Co2Cu7 [#162] | r2SCAN | density of states within about 0.2 eV of the Fermi level: 0.431 states/eV per atom | spin polarisation near the Fermi level: -30.56 % | shear modulus (Hill average): 61.14 GPa | Young's modulus (Hill average): 163.9 GPa | elastic constant C11: 288.9 GPa | elastic constant C12: 134.0 GPa
Ni3Tl2SeS [#160] | BEEF-vdW | density of states within about 0.2 eV of the Fermi level: 0.879 states/eV per atom
Sn3S [#25], +3% biaxial strain in the (001) plane | SCAN (remark: doubtful: the k-mesh, or the interpolation on it, may be too coarse) | density of states within about 0.2 eV of the Fermi level: 0.380 states/eV per atom | mean Fermi velocity: 7.956 10⁵ m/s
Sn2GeSi [R3m] | PBEsol | density of states within about 0.2 eV of the Fermi level: 0.123 states/eV per atom
In5AsSb4 [#65] | HSE06 | density of states within about 0.2 eV of the Fermi level: 0.367 states/eV per atom
GeCrF6 [#148] | r2SCAN | density of states within about 0.2 eV of the Fermi level: 0.311 states/eV per atom | spin polarisation near the Fermi level: 100 % | largest spin moment on one atom: 3.630 μB
Zr3Ga3Al2 [#47], +0.75% biaxial strain in the (100) plane | optB86b-vdW | density of states within about 0.2 eV of the Fermi level: 0.506 states/eV per atom
YScAl6 [P4/mmm] | PBEsol | density of states within about 0.2 eV of the Fermi level: 0.316 states/eV per atom